Simulation summary

crystal	method	elastic stiffness coefficient c44 [GPa]	Poisson's ratio from the Hill-averaged bulk and shear moduli	longitudinal acoustic velocity (polycrystalline average) [km/s]	transverse elastic wave velocity in the polycrystal [km/s]	ΘD (elastic) [K]
zircon-type lanthanum vanadate	r²SCAN	37.41	0.362	5.968	2.775	375.6